First-principles data

Compound	System	Functional	Remark	Result
amorphous oxide of In and Ga in the atomic ratio 3:1	In atom (bonded to 7 O; 3.97 Å from the defect) at an O vacancy holding one H (charge +1; as H on metal; the missing O was bonded to 2 In and 1 Ga; nearest metals Ga at 1.8 Å, In at 2.6 Å, In at 2.6 Å, Ga at 2.9 Å and In at 3.6 Å)	r2SCAN	such values missed their lab check, which had only other elements; a learned potential made the glass	quadrupole coupling C_Q of ¹¹⁵In -117 MHz; field-gradient asymmetry η 0.60
clean (110) surface of RuAl	C atom (bonded to H and 2 C; one of 2 alike) of intact adsorbed Pt(MeCp)Me3, 1.00 nm⁻² coverage	RPBE ΔSCF on r2SCAN+rVV10 geometries	not checked against measurements; partly dissociated, with a bond stretched by over 18%; at best metastable, as a reacted form is lower	core-level C 1s binding-energy shift (relative to C bonded to H, 2 C and Pt in gaseous Pt(MeCp)Me3, 1.42, 1.43 and 2.33 Å from its heavy neighbours, after adding the adsorbate-free surface's work function) -1.82 eV
the aqueous cleavage of the Si-Ge bond of Si(GeH3)F2-GeH3 (a cluster model of SiGe) by water	3 further explicit waters, in pure water, associative path	ωB97M-V/C-PCM//B3LYP-D4	this method missed its lab check	Gibbs energy of the reactant complex relative to the separated reactants (25 °C) 22.8 kJ/mol; Gibbs energy of the first transition state relative to the separated reactants (Si-O forms and 2 H transfers, 25 °C) 62.5 kJ/mol; Gibbs energy of the first intermediate relative to the separated reactants (adduct, 25 °C) 38.0 kJ/mol; Gibbs energy of the second transition state relative to the separated reactants (Si-Ge breaks, 25 °C) 78.2 kJ/mol; Gibbs energy of the second intermediate relative to the separated reactants (with the bond broken and a new group on the center, 25 °C) 55.3 kJ/mol; Gibbs energy of the product complex relative to the separated reactants (25 °C) -85.5 kJ/mol
amorphous Si3N4 with 4.3 NH2 and 4.3 NH per nm²	reaction N-H* + RuCpEt(CO)2 → N-RuEt(CO)2* + CpH (RuCpEt(CO)2 = dicarbonyl(cyclopentadienyl)(ethyl)ruthenium) at a full inhibitor layer of acetylacetone (enol) (bound by Hacac + NH2* → C5H7O2* + NH3; 3.4 per nm²), less one molecule per cell,, 1.16 nm² cell	HSE06-D3(BJ)//r2SCAN+rVV10	not checked against measurements; an unconfirmed saddle; its edge-sharing tetrahedra may be unusually reactive; one patch of a glass that a learned potential made; the slab has a lower form	transition-state energy (relative to the separated reactants) 2.07 eV; activation barrier (from the adsorbed state) 2.86 eV; shift of the transition-state energy by the inhibitor (inhibited less uninhibited surface, each at its best site) 1.27 eV
gas-phase formation of SiCl(CH3)3 and Al(CH3)Cl2 from Si(CH3)4 and AlCl3 via ligand exchange	-	r2SCAN-D4//ωB97X-D3(BJ)	not checked against measurements	activation enthalpy at 298 K (from separated reactants, singlet path) 100.8 kJ/mol
loss of one H atom from adsorbed AlH3 to the Al/Rh-terminated RhAl(110) surface, leaving AlH2* and H*	-	harmonic transition-state theory on rev-vdW-DF2	this method missed its lab check on barriers	log10 of the forward rate constant in s⁻¹ (200 °C) 12.9; log10 of the forward rate constant in s⁻¹ (300 °C) 12.9; log10 of the forward rate constant in s⁻¹ (400 °C) 13.0; log10 of the backward rate constant in s⁻¹ (300 °C, per site at unit coverages) 12.2; log10 of the reaction probability per collision from the gas (300 °C) 0.0
bare TiN(100) slab	reaction [C4H10N]* + MoCl5 → Cl* + [C4H10N]MoCl4 at a full inhibitor layer of butylamine (bound by BuNH2 → C4H10N* + ½ H2; 5.6 per nm²), at a gas pressure of 10 Pa, in a 1.78 nm² simulation cell	transition-state theory on rev-vdW-DF2//r2SCAN+rVV10	not checked against measurements; from a constrained structure, not a true saddle; the top may be a constrained point on the way into the layer; with estimated vibrations	log10 of the reaction probability per collision (400 °C) -4.3
gaseous BF2(py)	name: difluoro(pyridine)boron	ωB97M-V//ωB97X-D3(BJ)	not checked against measurements	adiabatic electron affinity 0.45 eV